DFT results

| Crystal | Space group | Case | Functional | Remark | Result |
|---|---|---|---|---|---|
| MgCuInSn | P3m1, #156 | - | PET-MAD-S 1.6 (machine-learned potential) | - | lowest ω_opt(Γ) (< 0 if imaginary) 76.78 cm-1 |
| HfVCN | Pmn21, #31 | - | PBEsol | - | lowest ω_opt(Γ) (< 0 if imaginary) 62.66 cm-1 |
| Li2BaMg2Ga2 | R-3m, #166 | - | HSE06 | - | lowest ω_opt(Γ) (< 0 if imaginary) 64.16 cm-1 |
| Ba2CaSnTe4 | P2/m, #10 | - | r2SCAN | - | lowest ω_opt(Γ) (< 0 if imaginary) 33.48 cm-1 |
| VTiCN | P4/nmm, #129 | - | PBEsol | - | lowest ω_opt(Γ) (< 0 if imaginary) 191.5 cm-1; phonon resistivity ρph perpendicular to c at T = 300 K 28.00 μΩ cm; 300 K lattice-scattering resistivity along c 54.49 μΩ cm; dimensionless electron–phonon coupling λel-ph 0.986; mean free path le of conduction electrons at 300 K 2.340 nm |
| ZnPS3 | C2/m, #12 | - | rVV10 | - | lowest ω_opt(Γ) (< 0 if imaginary) 38.15 cm-1 |
| Mg2Zn3Al | R-3m, #166 | +0.8% biaxial strain in the (0001) plane | HSE06 | - | lowest ω_opt(Γ) (< 0 if imaginary) 69.25 cm-1 |
| NaSr2AsO | P4/mmm, #123 | - | PBEsol | - | lowest ω_opt(Γ) (< 0 if imaginary) 59.79 cm-1 |
| Ba2LaRuO6 | P-1 | at 16 GPa | PET-OMat-S (machine-learned potential) | not the ground state; doubtful: the cells may differ in a second way, such as a distortion that only some of them made, so their differences needn't come from the stated change | lowest ω_opt(Γ) (< 0 if imaginary) 78.25 cm-1 |
| 2H-WTe2 | - | +1.6% uniaxial strain along [0001], other dimensions held | vdW-DF-cx | - | lowest ω_opt(Γ) (< 0 if imaginary) 23.81 cm-1 |
| ordered Cs0.5Li0.5I | P4/nmm, #129 | -1.5% uniaxial strain along [001] | PBEsol | - | lowest ω_opt(Γ) (< 0 if imaginary) 20.71 cm-1; orientationally averaged electronic relative permittivity εr,∞ 3.412; n∞ (orientational average) 1.847; refractive index difference ne − no -0.037 |
| CdAl4P4Se | R3m, #160 | - | PBEsol | - | lowest ω_opt(Γ) (< 0 if imaginary) 39.04 cm-1; orientationally averaged electronic relative permittivity εr,∞ 8.209; directionally averaged lattice thermal conductivity κL at 300 K 12.95 W m-1 K-1; κph(300 K) perpendicular to the c axis 17.39 W m-1 K-1; mean phonon thermal conductivity κph at 300 K, excluding phonon-isotope scattering 13.11 W m-1 K-1; n∞ (orientational average) 2.865 |
| ordered HgS0.25Se0.25Te0.5 | R3m, #160 | on the lattice of Cd4SSeTe2 | r2SCAN | - | lowest ω_opt(Γ) (< 0 if imaginary) 13.45 cm-1 |
| HfPt7 | Fm-3m, #225 | - | HSE06 | - | lowest ω_opt(Γ) (< 0 if imaginary) 76.73 cm-1 |
| Hf3CO2 | Immm, #71 | -2% biaxial strain in the (001) plane | PBEsol | - | lowest ω_opt(Γ) (< 0 if imaginary) 90.61 cm-1 |
| CoGaGe | F-43m | - | PBEsol | - | lowest ω_opt(Γ) (< 0 if imaginary) 183.9 cm-1; dimensionless electron–phonon coupling λel-ph 0.741; mean free path le of conduction electrons at 300 K 4.042 nm |